First-principles data

Calculations on KTlAu2I4 (I222) with hybrid DFT (HSE06) yield a longest center-to-vertex distance in the Tl coordination polyhedron of 4.558 Å.